Simulation summary

Q: What does MACE-MPA-0 (machine-learned potential) give for a neutral tantalum-site vacancy in Cu1 Ga1 Ta4 (I422, #97) (24-atom supercell, referenced to the pure elements)?
A: The formation energy E_f is 2.87 eV.

Task: estimate the r2SCAN+D3(BJ) result for a neutral interstitial lithium atom in As2 S1 Se2 (R-3m, #166) (35-atom supercell, referenced to the pure elements).
Answer: formation energy E_f -1.00 eV

Task: estimate the PBEsol result for a neutral Al vacancy (site 3 of 3) in GaAl4B3P8 (Cm) (32-atom cell, from the pure elements) (remark: doubtful: the cell, or its vacuum, may be too small for this result).
Answer: formation energy E_f 2.37 eV

Task: estimate the SOGGA result for a neutral interstitial carbon atom in Ag6 Ca1 In6 (C2/m, #12) (26-atom supercell, referenced to the pure elements) (remark: doubtful: it includes the strain energy of another functional's geometry).
Answer: formation energy E_f 3.48 eV

Task: estimate the BLYP result for a neutral In vacancy (next to 2 As, 1 P and 1 Sb) in In8PAs6Sb (Pmm2) (32-atom cell, from the pure elements) (remark: doubtful: it includes the strain energy of another functional's geometry).
Answer: formation energy E_f 1.37 eV

Q: What does optB88-vdW give for a neutral cesium-site vacancy in Ag1 Cl6 Cs2 Lu1 (Fm-3m, #225) (40-atom supercell, referenced to the pure elements) (remark: doubtful: it includes the strain energy of another functional's geometry)?
A: The formation energy E_f is 6.00 eV.

Task: estimate the PBEsol result for a neutral barium-site vacancy in ordered Ba0.25Ca0.75Se (P4/mmm, #123) (32-atom supercell, referenced to the pure elements).
Answer: formation energy E_f 6.33 eV

Task: estimate the HSE06 result for a neutral Pt vacancy (next to 2 Cr, 2 Hf and 8 Pt) in HfCrPt6 (P4/mmm) (32-atom cell, from the pure elements) (remark: doubtful: it includes the strain energy of another functional's geometry).
Answer: formation energy E_f 2.13 eV

Task: estimate the r2SCAN result for neutral tellurium on the antimony site in Ac1 Na2 Sb1 Te4 (P2/m, #10) (32-atom supercell, referenced to the pure elements).
Answer: formation energy E_f 1.38 eV

Task: estimate the PBEsol result for a neutral indium-site vacancy (site 4 of 5) in ordered InP0.2As0.2Sb0.6 (Imm2, #44) (30-atom supercell, referenced to the pure elements).
Answer: formation energy E_f 2.61 eV

Task: estimate the PET-OMat-S (machine-learned potential) result for neutral silver on the silicon site in Ag1 Si1 Sr1 (P63/mmc, #194) (24-atom supercell, referenced to the pure elements).
Answer: formation energy E_f 0.18 eV

Task: estimate the SOGGA result for a neutral iridium-site vacancy (next to 2 Ga and 10 Ir) in Ga1 Ir2 (P2/m, #10) (Ga-rich case, periodic cell with 24 atoms) (remark: doubtful: it includes the strain energy of another functional's geometry).
Answer: formation energy E_f 1.83 eV

Q: What does PBEsol give for neutral niobium on the rhodium site in Nb1 P1 Rh1 (Pnma, #62) (24-atom supercell, referenced to the pure elements)?
A: The formation energy E_f is 0.92 eV.

Q: What does HSE06 give for a neutral molybdenum-site vacancy (next to 5 Ge and 5 Si) in Ge4 Mo3 Si2 (C2/m, #12) (27-atom supercell, referenced to the pure elements) (remark: doubtful: it includes the strain energy of another functional's geometry)?
A: The formation energy E_f is 3.53 eV.

Q: What does WC give for a neutral La-on-Ba antisite in BaLa3Ag4 (P4/mmm) (32-atom cell, from the pure elements) (remark: doubtful: it includes the strain energy of another functional's geometry)?
A: The formation energy E_f is 0.04 eV.

Task: estimate the PET-OMAD-S (machine-learned potential) result for a neutral yttrium-site vacancy (site 1 of 2) in C3 Mo1 Y3 (Cmcm, #63) (28-atom supercell, referenced to the pure elements).
Answer: formation energy E_f 4.54 eV

Q: What does HSE06 give for a neutral strontium-site vacancy in Na1 O6 Sr3 Ta1 (R-3c, #167) (44-atom supercell, referenced to the pure elements) (remark: doubtful: it includes the strain energy of another functional's geometry)?
A: The formation energy E_f is 9.18 eV.

Q: What does LDA give for neutral zinc on the copper site (site 2 of 3) in Ca2 Cu4 Si3 Zn1 (P-4m2, #115) (30-atom supercell, referenced to the pure elements) (remark: doubtful: it includes the strain energy of another functional's geometry)?
A: The formation energy E_f is -0.06 eV.

Task: estimate the r2SCAN result for a neutral indium-site vacancy (site 4 of 5) in ordered In0.625Ga0.375As (Pm, #6) (32-atom supercell, referenced to the pure elements) (remark: doubtful).
Answer: formation energy E_f 3.66 eV

Q: What does r2SCAN give for a neutral gallium-site vacancy in Cu1 Ga1 O6 Sn2 (R3, #146) (40-atom supercell, referenced to the pure elements) (remark: doubtful: a missing or small moment may come from starting with too little spin, or none)?
A: The formation energy E_f is 3.97 eV.

Task: estimate the r2SCAN result for a neutral Fe vacancy (next to 4 Fe and 8 Mn) in Mn5Fe3 (Cmmm) (32-atom cell, Mn-rich) (remark: doubtful: the cell may not be fully relaxed).
Answer: formation energy E_f 2.06 eV

Q: What does PET-OMat-S (machine-learned potential) give for a neutral Ge vacancy (site 3 of 3) in SrGe2 (Pnma) (24-atom cell, Ge-rich)?
A: The formation energy E_f is 1.15 eV.

Q: What does PBEsol give for neutral nitrogen on the carbon site (site 2 of 3) in C4 Hf8 N3 (C2/m, #12) (30-atom supercell, referenced to the pure elements)?
A: The formation energy E_f is -1.86 eV.

Task: estimate the optB88-vdW result for a neutral O vacancy (next to 1 Al, 2 Ga and 1 Mg) in Mg2Ga3AlO8 (C2/m) (28-atom cell, from the pure elements) (remark: doubtful: it includes the strain energy of another functional's geometry).
Answer: formation energy E_f 5.38 eV